r²SCAN run on orthorhombic ordered RhSb0.5As0.5 [Pmc2_1, no. 26] finished: computed energy band gap = 0.00 eV
HSE06 run on tetragonal Ga2GeS [I-42d, no. 122] finished: computed energy band gap = 1.57 eV
r²SCAN run on tetragonal Cu3SrO4 [P4/mmm, no. 123] finished: computed energy band gap = 0.00 eV
GW (G0W0 from r²SCAN) run on rhombohedral PtMgSr3O6 [R-3c, no. 167] finished: computed energy band gap = 5.09 eV